First-principles data

Task: estimate the PET-OMAD-S (machine-learned potential) result for Bi substituting for Ge (site 2 of 3) in IrGe4 (space group P3121) (1 in 24).
Answer: substitution energy 0.84 eV

Task: estimate the PBE0 result for hexagonal BaNiO3 (space group No. 186).
Answer: calculated widest gap in the density of states around EF 3.896 eV and calculated E_LUMO − E_HOMO 3.896 eV